Within rev-vdW-DF2, Al [Fm-3m, No. 225] is found to have a maximum phonon frequency without LO-TO splitting of 320 cm-1, a zero-point energy of 0.038 eV/atom and a molar vibrational entropy at 298 K (per mole of formula units) of 28.0 J/(mol K).
Within rev-vdW-DF2, CuP10 [P-1, No. 2] is found to have a maximum phonon frequency without LO-TO splitting of 466 cm-1, a zero-point energy of 0.052 eV/atom and a molar vibrational entropy at 298 K (per mole of formula units) of 260.0 J/(mol K).
Within rev-vdW-DF2, Al5W [P6322, No. 182] is found to have a maximum phonon frequency without LO-TO splitting of 398 cm-1, a zero-point energy of 0.045 eV/atom and a molar vibrational entropy at 298 K (per mole of formula units) of 147.9 J/(mol K).
Within rev-vdW-DF2, HfZn22 [Fd-3m] is found to have a maximum phonon frequency without LO-TO splitting of 271 cm-1, a zero-point energy of 0.022 eV/atom and a molar vibrational entropy at 298 K (per mole of formula units) of 987.0 J/(mol K).